First-principles data

TlHgZrF7 (Cmcm) was studied in r2SCAN, where its Vzz(Tl) equals -5.59 ×10²¹ V/m², its EFG asymmetry parameter η at the Tl site equals 0.78, its Vzz(Zr) equals 1.44 ×10²¹ V/m², its EFG asymmetry parameter η at the Zr site equals 0.90, its Zr NQCC (absolute value) equals 6.11 MHz and its highest nuclear quadrupole resonance frequency of zirconium equals 1.64 MHz.
Within r2SCAN, TmNi2P2 (I4/mmm) is found to have a Vzz(Ni) of 1.16 ×10²¹ V/m², an EFG asymmetry parameter η at the Ni site of 0.00, a Ni NQCC (absolute value) of 4.53 MHz, a highest nuclear quadrupole resonance frequency of nickel of 2.26 MHz, a Vzz(P) of 5.94 ×10²¹ V/m² and an EFG asymmetry parameter η at the P site of 0.00.
Mg3RhAu2 (#123) was studied in r2SCAN, where its Vzz(Rh) equals 3.52 ×10²¹ V/m² and its EFG asymmetry parameter η at the Rh site equals 0.00.
C6H16Cl2GeP2 (C2/c) was studied in r2SCAN+rVV10, where its Vzz(Cl) equals 9.46 ×10²¹ V/m², its EFG asymmetry parameter η at the Cl site equals 0.02, its Cl NQCC (absolute value) equals 18.7 MHz and its highest nuclear quadrupole resonance frequency of chlorine equals 9.34 MHz.
Within r2SCAN, Sc2Ti4In3C3 (#15) is found to have a Vzz(Sc) of 2.07 ×10²¹ V/m², an EFG asymmetry parameter η at the Sc site of 0.29, a Sc NQCC (absolute value) of 11.0 MHz and a highest nuclear quadrupole resonance frequency of scandium of 2.34 MHz.
Within r2SCAN, Ca8Al2Ge (#71) is found to have a Vzz(Al) of -1.57 ×10²¹ V/m², an EFG asymmetry parameter η at the Al site of 0.10, an Al NQCC (absolute value) of 5.57 MHz, a highest nuclear quadrupole resonance frequency of aluminum of 1.67 MHz, a Vzz(Ge) of -7.98 ×10²¹ V/m² and an EFG asymmetry parameter η at the Ge site of 0.71.
HfAg2 (#139) was studied in r2SCAN, where its Vzz(Hf) equals 9.81 ×10²¹ V/m², its EFG asymmetry parameter η at the Hf site equals 0.00, its Hf NQCC (absolute value) equals 800 MHz, its highest nuclear quadrupole resonance frequency of hafnium equals 171 MHz and its Vzz(Ag) equals -0.04 ×10²¹ V/m².
Ba2Ga3Sn (#69) was studied in r2SCAN, where its Vzz(Sn) equals -11.0 ×10²¹ V/m² and its EFG asymmetry parameter η at the Sn site equals 0.15.
Y2ZnIn2 (#12) was studied in r2SCAN, where its Vzz(Zn) equals 3.16 ×10²¹ V/m², its EFG asymmetry parameter η at the Zn site equals 0.31, its Zn NQCC (absolute value) equals 9.33 MHz and its highest nuclear quadrupole resonance frequency of zinc equals 2.75 MHz.
Within r2SCAN, MgNb2O4 (#57) is found to have a Vzz(Mg) of 1.20 ×10²¹ V/m², an EFG asymmetry parameter η at the Mg site of 0.68, a Mg NQCC (absolute value) of 5.77 MHz and a highest nuclear quadrupole resonance frequency of magnesium of 1.61 MHz.
CaPd2Si (#62) was studied in r2SCAN, where its Vzz(Ca) equals 1.99 ×10²¹ V/m², its EFG asymmetry parameter η at the Ca site equals 0.72, its Ca NQCC (absolute value) equals 1.96 MHz, its highest nuclear quadrupole resonance frequency of calcium equals 0.397 MHz, its Vzz(Pd) equals 7.05 ×10²¹ V/m² and its EFG asymmetry parameter η at the Pd site equals 0.77.
BaAuIn4 (#63) was studied in r2SCAN, where its Vzz(Ba) equals 5.75 ×10²¹ V/m², its EFG asymmetry parameter η at the Ba site equals 0.25, its Ba NQCC (absolute value) equals 32.8 MHz and its highest nuclear quadrupole resonance frequency of barium equals 16.6 MHz.
Within r2SCAN+rVV10, CsKHI3 (#63) is found to have a Vzz(Cs) of 4.68 ×10²¹ V/m², an EFG asymmetry parameter η at the Cs site of 0.46, a Cs NQCC (absolute value) of 0.389 MHz, a highest nuclear quadrupole resonance frequency of cesium of 0.081 MHz, a Vzz(K) of -2.39 ×10²¹ V/m² and an EFG asymmetry parameter η at the K site of 0.20.
Within r2SCAN, Y8In2Ga (#12) is found to have a Vzz(In) of 6.28 ×10²¹ V/m², an EFG asymmetry parameter η at the In site of 0.33, an In NQCC (absolute value) of 117 MHz, a highest nuclear quadrupole resonance frequency of indium of 19.4 MHz, a Vzz(Ga) of 2.38 ×10²¹ V/m² and an EFG asymmetry parameter η at the Ga site of 0.03.
Within r2SCAN, Hf5Co6Al (#71) is found to have a Vzz(Al) of -0.41 ×10²¹ V/m², an EFG asymmetry parameter η at the Al site of 0.62, an Al NQCC (absolute value) of 1.44 MHz and a highest nuclear quadrupole resonance frequency of aluminum of 0.406 MHz.
Within r2SCAN, Sr2Pd5In3 (#72) is found to have a Vzz(Sr) of -0.77 ×10²¹ V/m², an EFG asymmetry parameter η at the Sr site of 0.96, a Sr NQCC (absolute value) of 5.65 MHz and a highest nuclear quadrupole resonance frequency of strontium of 0.866 MHz.
Cs4H2IBr (#10) was studied in r2SCAN+rVV10, where its Vzz(I) equals 3.74 ×10²¹ V/m², its EFG asymmetry parameter η at the I site equals 0.30, its I NQCC (absolute value) equals 62.2 MHz, its highest nuclear quadrupole resonance frequency of iodine equals 18.3 MHz, its Vzz(Br) equals 2.59 ×10²¹ V/m² and its EFG asymmetry parameter η at the Br site equals 0.24.
Within r2SCAN, BaMgIr (#129) is found to have a Vzz(Ba) of -2.37 ×10²¹ V/m², an EFG asymmetry parameter η at the Ba site of 0.00, a Ba NQCC (absolute value) of 13.5 MHz, a highest nuclear quadrupole resonance frequency of barium of 6.77 MHz and a Vzz(Mg) of -0.03 ×10²¹ V/m².
CaCuCrTe3 (P21/m) was studied in r2SCAN+rVV10, where its Vzz(Ca) equals 1.02 ×10²¹ V/m², its EFG asymmetry parameter η at the Ca site equals 0.54, its Ca NQCC (absolute value) equals 1.01 MHz, its highest nuclear quadrupole resonance frequency of calcium equals 0.210 MHz, its Vzz(Cu) equals 1.35 ×10²¹ V/m² and its EFG asymmetry parameter η at the Cu site equals 0.87.
ScIn5 (Cmmm) was studied in r2SCAN, where its Vzz(Sc) equals -0.38 ×10²¹ V/m², its EFG asymmetry parameter η at the Sc site equals 0.43, its Sc NQCC (absolute value) equals 2.02 MHz and its highest nuclear quadrupole resonance frequency of scandium equals 0.425 MHz.
Within r2SCAN, TlAg3S2 (#60) is found to have a Vzz(Tl) of 7.98 ×10²¹ V/m², an EFG asymmetry parameter η at the Tl site of 0.97, a Vzz(S) of -3.30 ×10²¹ V/m², an EFG asymmetry parameter η at the S site of 0.65, a S NQCC (absolute value) of 5.54 MHz and a highest nuclear quadrupole resonance frequency of sulfur of 2.96 MHz.
Ti9In3C2 (#164) was studied in r2SCAN, where its Vzz(C) equals -0.01 ×10²¹ V/m².
Within r2SCAN+rVV10, YSeCl (#59) is found to have a Vzz(Y) of -2.39 ×10²¹ V/m², an EFG asymmetry parameter η at the Y site of 0.18, a Vzz(Se) of 2.35 ×10²¹ V/m², an EFG asymmetry parameter η at the Se site of 0.52, a Vzz(Cl) of -3.85 ×10²¹ V/m² and an EFG asymmetry parameter η at the Cl site of 0.66.
Within r2SCAN, Fe5Co2 (C2/m) is found to have a Vzz(Co) of -1.61 ×10²¹ V/m², an EFG asymmetry parameter η at the Co site of 0.99, a Co NQCC (absolute value) of 16.4 MHz and a highest nuclear quadrupole resonance frequency of cobalt of 3.14 MHz.